We ran r2SCAN+U on K2NiF5 (P212121) (remark: the magnetic order is undecided) and found that its maximum magnetic moment on an individual atom is 0.94 μB, its net magnetization is 0.00 T and its energy advantage of parallel spin alignment over the best alternative arrangement is 0.0 meV per magnetic atom. We ran r2SCAN+U on SrCu3Ge4O12 (Im-3, cubic) and found that its maximum magnetic moment on an individual atom is 0.71 μB, its net magnetization is 0.18 T and its energy advantage of parallel spin alignment over the best alternative arrangement is 1 meV per magnetic atom. When the silver copper fluoride AgCuF5 (P-1, triclinic) is calculated with r²SCAN, the maximum magnetic moment on an individual atom is 1.05 μB, the net magnetization is 0.00 T and the energy advantage of parallel spin alignment over the best alternative arrangement is -116.1 meV per magnetic atom. We ran r²SCAN on the lithium barium iron arsenide Li2Ba3Fe4As6 (C2/m, monoclinic) and found that its maximum magnetic moment on an individual atom is 3.22 μB, its net magnetization is 0.00 T and its energy advantage of parallel spin alignment over the best alternative arrangement is -334 meV per magnetic atom.